First-principles data

Crystal  Symmetry  Theory  Remark  Formation energy [eV/atom]  experiment
GST-124  R3m  SCAN  doubtful: it includes the strain energy of another functional's geometry  -0.08  GeSb2Te4 (phase not stated): formation enthalpy -92 kJ/mol